According to r²SCAN, Ta2Pd5Ir5 (P2/m) (1 + 1 superlattice) has an Ir–neighbour distance averaged over the 12 closest atoms of 2.763 Å and a Pd–neighbour distance averaged over the 12 closest atoms of 2.762 Å.